Computed values

We ran EAM (force field) on orthorhombic FeCo2Pt (space group Pmm2, no. 25) (uniaxial strain ∥ [010]: +2.4%) and found that its energy relative to the unstrained cell is 5.197 meV/atom and its uniaxial stress, positive in tension is 5.878 GPa.